First-principles data

r2SCAN run on low-density amorphous InGaZnO₄ (4.75 g/cm³), O atom (bonded to 2 In and 1 Ga; 3.64 Å from the defect) at an O vacancy holding two H (charge +2; as one H on metal and a hydroxyl; the missing O was bonded to 1 Ga and 2 Zn; nearest metals Ga at 1.8 Å, Zn at 2.5 Å, Zn at 2.8 Å, In at 3.1 Å and Ga at 3.7 Å) (remark: not checked against measurements; a learned potential made the glass; without the cell's charged background, about 0.2 eV higher per unit of positive charge; with the core hole its sign may differ) finished: initial-state oxygen 1s core-electron binding energy minus its mean value in the film without defects = -0.49 eV, initial-state ΔBE(O 1s) vs. the same atom without the defect = 0.01 eV
r2SCAN run on amorphous In-Zn oxide (In:Zn = 5:1), O atom (bonded to 1 In and 3 Zn; 3.57 Å from the defect) at an O vacancy (charge 0; the missing O was bonded to 1 In and 2 Zn; nearest metals In at 1.7 Å, Zn at 1.7 Å, Zn at 2.6 Å, In at 3.5 Å and In at 3.6 Å) (remark: not checked against measurements; a learned potential made the glass; with the core hole its sign may differ) finished: initial-state oxygen 1s core-electron binding energy minus its mean value in the film without defects = -0.17 eV, initial-state ΔBE(O 1s) vs. the same atom without the defect = 0.11 eV
r2SCAN run on amorphous In-Ga-Zn-O (In:Ga:Zn = 2:1:1), O atom (bonded to 2 In and 1 Ga; to 2 In, 1 Ga and 1 Zn without the defect; 1.36 Å from the defect) at interstitial H (charge -1; as a hydroxyl; nearest metals Zn at 2.1 Å, Zn at 2.3 Å, Ga at 2.3 Å, In at 2.7 Å and In at 3.0 Å) (remark: not checked against measurements; a learned potential made the glass; it may ionize in a larger cell; metals trap two of the electrons, and in HSE06 such forms are almost never as stable as charge +1; without the cell's charged background, about 0.2 eV higher per unit of positive charge; with the core hole its sign may differ) finished: initial-state oxygen 1s core-electron binding energy minus its mean value in the film without defects = -0.60 eV, initial-state ΔBE(O 1s) vs. the same atom without the defect = -0.14 eV
r2SCAN run on amorphous In-Ga-Zn-O (In:Ga:Zn = 1:1:2), O atom (bonded to 2 In, 1 Ga and 1 Zn; 3.90 Å from the defect) at interstitial H (charge +1; as a hydroxyl; nearest metals Ga at 2.4 Å, Ga at 2.6 Å, In at 2.8 Å, Zn at 3.1 Å and In at 3.3 Å) (remark: not checked against measurements; a learned potential made the glass; without the cell's charged background, about 0.2 eV higher per unit of positive charge; with the core hole its sign may differ) finished: initial-state oxygen 1s core-electron binding energy minus its mean value in the film without defects = -0.22 eV, initial-state ΔBE(O 1s) vs. the same atom without the defect = 0.49 eV
r2SCAN run on amorphous In-Ga-Zn oxide (In:Ga:Zn = 4:2:3), O atom (bonded to 2 In and 1 Ga; 3.53 Å from the defect) at an O vacancy holding two H (charge 0; as two H on metals; the missing O was bonded to 3 In and 1 Zn; nearest metals Zn at 2.1 Å, In at 2.2 Å, In at 2.3 Å, In at 2.5 Å and Zn at 3.1 Å) (remark: not checked against measurements; a learned potential made the glass; with the core hole its sign may differ) finished: initial-state oxygen 1s core-electron binding energy minus its mean value in the film without defects = 0.30 eV, initial-state ΔBE(O 1s) vs. the same atom without the defect = 0.01 eV
r2SCAN run on amorphous In-Ga-Zn-O (In:Ga:Zn = 2:3:1), O atom (bonded to 1 In, 1 Ga and 1 Zn; 2.82 Å from the defect) at interstitial H (charge -1; as H on metal; nearest metals Ga at 1.6 Å, In at 2.2 Å, Ga at 3.0 Å, Zn at 3.0 Å and Ga at 3.3 Å) (remark: not checked against measurements; a learned potential made the glass; usually not the lowest form at this charge; includes a lasting rearrangement of the glass; without the cell's charged background, about 0.2 eV higher per unit of positive charge; with the core hole its sign may differ) finished: initial-state oxygen 1s core-electron binding energy minus its mean value in the film without defects = -0.17 eV, initial-state ΔBE(O 1s) vs. the same atom without the defect = -0.19 eV
r2SCAN run on amorphous In-Ga-Zn-O (In:Ga:Zn = 1:4:1), O atom (bonded to 1 In and 2 Ga; to 1 In and 3 Ga without the defect; 3.14 Å from the defect) at interstitial H (charge -1; as a hydroxyl; nearest metals Ga at 2.4 Å, Ga at 2.5 Å, Ga at 2.9 Å, In at 3.1 Å and Ga at 3.3 Å) (remark: not checked against measurements; a learned potential made the glass; metals trap two of the electrons, and in HSE06 such forms are almost never as stable as charge +1; without the cell's charged background, about 0.2 eV higher per unit of positive charge; with the core hole its sign may differ) finished: initial-state oxygen 1s core-electron binding energy minus its mean value in the film without defects = 0.41 eV, initial-state ΔBE(O 1s) vs. the same atom without the defect = -0.25 eV
r2SCAN run on a-InGaO (In:Ga = 3:1), O atom (bonded to 1 In and 2 Ga; 3.44 Å from the defect) at an O vacancy holding one H (charge +1; as H on metal; the missing O was bonded to 1 In and 2 Ga; nearest metals Ga at 1.8 Å, Ga at 2.2 Å, In at 2.3 Å, In at 3.2 Å and Ga at 3.2 Å) (remark: not checked against measurements; a learned potential made the glass; without the cell's charged background, about 0.2 eV higher per unit of positive charge; with the core hole its sign may differ) finished: initial-state oxygen 1s core-electron binding energy minus its mean value in the film without defects = -0.31 eV, initial-state ΔBE(O 1s) vs. the same atom without the defect = -0.01 eV
r2SCAN run on amorphous In-Ga-Zn-O (In:Ga:Zn = 1:1:4), O atom (bonded to 1 In and 3 Zn; 3.34 Å from the defect) at an O vacancy holding one H (charge -1; as H on metal; the missing O was bonded to 4 Zn; nearest metals Zn at 1.5 Å, Zn at 1.7 Å, In at 2.1 Å, Zn at 2.7 Å and Zn at 3.3 Å) (remark: not checked against measurements; a learned potential made the glass; it may ionize in a larger cell; metals trap two of the electrons, and in HSE06 such forms are almost never as stable as charge +1; without the cell's charged background, about 0.2 eV higher per unit of positive charge; with the core hole its sign may differ) finished: initial-state oxygen 1s core-electron binding energy minus its mean value in the film without defects = -0.27 eV, initial-state ΔBE(O 1s) vs. the same atom without the defect = -0.06 eV
r2SCAN run on amorphous In-Ga-Zn-O (In:Ga:Zn = 3:2:1), O atom (bonded to 3 In; 2.71 Å from the defect) at interstitial H (charge +1; as a hydroxyl; nearest metals Zn at 2.4 Å, Ga at 2.5 Å, In at 2.6 Å, In at 2.9 Å and Ga at 3.0 Å) (remark: not checked against measurements; a learned potential made the glass; without the cell's charged background, about 0.2 eV higher per unit of positive charge; with the core hole its sign may differ) finished: initial-state oxygen 1s core-electron binding energy minus its mean value in the film without defects = -0.28 eV, initial-state ΔBE(O 1s) vs. the same atom without the defect = 0.04 eV
r2SCAN run on a-InZnO (In:Zn = 1:3), O atom (bonded to 2 In and 2 Zn; 2.70 Å from the defect) (the higher in shift of 2 such) at interstitial H (charge -1; as a hydroxyl; nearest metals Zn at 2.2 Å, Zn at 2.3 Å, In at 2.5 Å, In at 2.6 Å and In at 2.6 Å) (remark: not checked against measurements; a learned potential made the glass; it may ionize in a larger cell; metals trap two of the electrons, and in HSE06 such forms are almost never as stable as charge +1; includes a lasting rearrangement of the glass; without the cell's charged background, about 0.2 eV higher per unit of positive charge; with the core hole its sign may differ) finished: initial-state oxygen 1s core-electron binding energy minus its mean value in the film without defects = 0.10 eV, initial-state ΔBE(O 1s) vs. the same atom without the defect = -0.22 eV
r2SCAN run on amorphous In-Ga-Zn oxide (In:Ga:Zn = 1:3:2), O atom (bonded to 1 In and 2 Ga; 3.94 Å from the defect) at an O vacancy (charge 0; the missing O was bonded to 1 Ga and 3 Zn; nearest metals Zn at 1.4 Å, Ga at 1.6 Å, Zn at 2.0 Å, Zn at 2.0 Å and Ga at 3.1 Å) (remark: not checked against measurements; a learned potential made the glass; with the core hole its sign may differ) finished: initial-state oxygen 1s core-electron binding energy minus its mean value in the film without defects = 0.04 eV, initial-state ΔBE(O 1s) vs. the same atom without the defect = 0.03 eV
r2SCAN run on amorphous In-Ga-Zn-O (In:Ga:Zn = 1:3:6), O atom (bonded to 1 In, 1 Ga and 1 Zn; 2.93 Å from the defect) at an O vacancy holding one H (charge +1; as H on metal; the missing O was bonded to 2 Ga and 2 Zn; nearest metals Ga at 1.9 Å, Zn at 2.1 Å, Zn at 2.5 Å, Ga at 3.0 Å and Zn at 3.1 Å) (remark: not checked against measurements; a learned potential made the glass; without the cell's charged background, about 0.2 eV higher per unit of positive charge; with the core hole its sign may differ) finished: initial-state oxygen 1s core-electron binding energy minus its mean value in the film without defects = -0.35 eV, initial-state ΔBE(O 1s) vs. the same atom without the defect = -0.14 eV
r2SCAN run on amorphous In-Ga oxide (In:Ga = 1:1), O atom (of a hydroxyl; neighbours Ga at 2.04 Å (which has 5 O), In at 2.09 Å (6 O); H at 0.982 Å; 0.98 Å from the defect) at interstitial H (charge +1; as a hydroxyl; nearest metals In at 2.7 Å, Ga at 2.7 Å, In at 2.7 Å, Ga at 2.8 Å and In at 2.9 Å) (remark: not checked against measurements; a learned potential made the glass; includes a lasting rearrangement of the glass; without the cell's charged background, about 0.2 eV higher per unit of positive charge; with the core hole its sign may differ) finished: initial-state oxygen 1s core-electron binding energy minus its mean value in the film without defects = -0.06 eV, initial-state ΔBE(O 1s) vs. the same atom without the defect = 0.32 eV
r2SCAN run on amorphous In2O3, O atom (bonded to 4 In; 3.92 Å from the defect) at interstitial H (charge +1; as a hydroxyl; nearest metals In at 2.4 Å, In at 2.4 Å, In at 2.8 Å, In at 2.9 Å and In at 3.3 Å) (remark: not checked against measurements; a learned potential made the glass; without the cell's charged background, about 0.2 eV higher per unit of positive charge; with the core hole its sign may differ) finished: initial-state oxygen 1s core-electron binding energy minus its mean value in the film without defects = 0.32 eV, initial-state ΔBE(O 1s) vs. the same atom without the defect = 0.10 eV
r2SCAN run on amorphous In-Ga-Zn-O (In:Ga:Zn = 5:1:6), O atom (bonded to 2 In and 2 Zn; 3.38 Å from the defect) at an O vacancy holding two H (charge 0; as two H on metals; the missing O was bonded to 1 In, 1 Ga and 1 Zn; nearest metals Zn at 1.9 Å, Ga at 1.9 Å, In at 2.3 Å, Zn at 3.4 Å and Zn at 3.5 Å) (remark: not checked against measurements; a learned potential made the glass; with the core hole its sign may differ) finished: initial-state oxygen 1s core-electron binding energy minus its mean value in the film without defects = 0.43 eV, initial-state ΔBE(O 1s) vs. the same atom without the defect = 0.04 eV
r2SCAN run on glassy Ga₂O₃, O atom (bonded to 3 Ga; 2.73 Å from the defect) at interstitial H (charge -1; as H on metal; nearest metals Ga at 1.6 Å, Ga at 2.2 Å, Ga at 2.5 Å, Ga at 2.6 Å and Ga at 3.2 Å) (remark: not checked against measurements; a learned potential made the glass; usually not the lowest form at this charge; includes a lasting rearrangement of the glass; without the cell's charged background, about 0.2 eV higher per unit of positive charge; with the core hole its sign may differ) finished: initial-state oxygen 1s core-electron binding energy minus its mean value in the film without defects = -0.15 eV, initial-state ΔBE(O 1s) vs. the same atom without the defect = -0.06 eV
r2SCAN run on amorphous In-Ga-Zn-O (In:Ga:Zn = 5:1:3), O atom (bonded to 2 In and 2 Zn; 3.65 Å from the defect) at an O vacancy holding one H (charge -1; as H on metal; the missing O was bonded to 1 Ga and 2 Zn; nearest metals In at 1.6 Å, In at 1.8 Å, Zn at 1.9 Å, Zn at 3.5 Å and In at 3.6 Å) (remark: not checked against measurements; a learned potential made the glass; it may ionize in a larger cell; metals trap two of the electrons, and in HSE06 such forms are almost never as stable as charge +1; without the cell's charged background, about 0.2 eV higher per unit of positive charge; with the core hole its sign may differ) finished: initial-state oxygen 1s core-electron binding energy minus its mean value in the film without defects = -0.26 eV, initial-state ΔBE(O 1s) vs. the same atom without the defect = -0.07 eV